First-principles data

Calculations on orthorhombic LaTeO (Cmce, #64) with PBEsol yield a DOS near EF (about ±0.4 eV) of 0.220 states/eV per atom.
Calculations on a neutral copper interstitial in rhombohedral BaIrRhCu (R3m, #160) (calculated in a cell of 32 atoms) with PBEsol yield a DOS near EF (about ±0.4 eV) of 0.889 states/eV per atom, a near-EF spin polarization of -3.87 % and a largest atomic spin magnetic moment of 0.207 μB.